L10-ordered AuFe was studied in HSE, where its calculated band gap equals 0.00 eV.
Within r²SCAN, V3GaO8 [Cm] (spins ferromagnetic) is found to have a net magnetization of 0.17 μ_B/atom.
Within Stillinger-Weber (force field), ordered CdSe0.2Te0.8 [I-4, #82] is found to have an elastic tensor component C44 of 25.44 GPa, a Poisson's ratio (Hill) of 0.291, a longitudinal sound speed in the polycrystalline material of 3.542 km s⁻¹, a polycrystalline shear wave velocity of 1.922 km s⁻¹ and a Debye temperature from elastic constants of 199.9 K.
ordered In0.8Ga0.2N [I4/m, #87] was studied in HSE, where its volume per atom equals 11.9 Å^3/atom.
Within GGA-PBEsol, Ni3CoSe4 [P-43m, #215] (ε_biax = -1% in the (110) plane) is found to have a density ρ of 6.529 g/cm3, an average distance from each atom to its closest neighbor of 2.286 angstrom, a distance from selenium to the closest atom in its first coordination shell of 2.277 angstrom, a first-shell Se bond distance (max.) of 2.338 angstrom and a strain along the (110) plane normal of 0.925 %.
NbBaSb2 [R-3m, #166] was studied in r²SCAN, where its density ρ equals 6.528 g/cm3, its average distance from each atom to its closest neighbor equals 3.010 angstrom, its lattice parameter a equals 4.183 angstrom, its c equals 23.85 angstrom and its mean distance between the antimony site and the 3 closest atoms equals 2.874 angstrom.
Within PBEsol+DMFT, Fe8Ru [I4/mmm, #139] is found to have a largest screened d-shell local moment in the paramagnetic phase of 0.775 μ_B, a maximum equal-time d-shell moment of 1.990 μ_B and a quasiparticle mass enhancement of 2.018.
Within HSE, SbAlF6 [R-3, #148] is found to have a calculated min. direct gap of 6.054 eV.
ordered InP0.2Sb0.8 [I-4, #82] (external pressure of 3 GPa) was studied in GGA-PBEsol, where its calculated min. direct gap equals 0.150 eV.
Ta5Sb [Cmmm, #65] was studied in MS-B86bl, where its volume per atom equals 18.2 Å^3/atom.
CsAuF4 [P4/mmm] was studied in SG4, where its average DOS within approximately ±0.2 eV of the Fermi level equals 0.158 states/eV per atom.
Within GGA-PBEsol, Al2Cr4SiC [P-6m2, #187] (external pressure of 6 GPa) is found to have a volume per atom of 11.3 Å^3/atom.